Computed values

reaction CoCp2* → Co(cyclo[CCHCHCHCH])(Cp)* + H* on Co(0001) by harmonic transition-state theory on RPBE//rev-vdW-DF2 (remark: an adsorbate's ring lies on the surface, and has nearly left its metal; it probably has a faster way to split) => log10 of the reverse rate constant in s⁻¹ at 300 °C, per site at unit coverages 2.7
the reaction HI* → H* + I* on Ru(0001) precovered with 1.3 dmpd per nm², 1.59 nm² cell, dmpd: 2,4-dimethylpentadienyl by optB88-vdW//rev-vdW-DF2 (remark: the same calculation in rev-vdW-DF2 missed its lab check on clean surfaces' barriers; the saddle is mainly another motion than the bond's breaking) => reverse reaction barrier with respect to separately adsorbed products 2.43 eV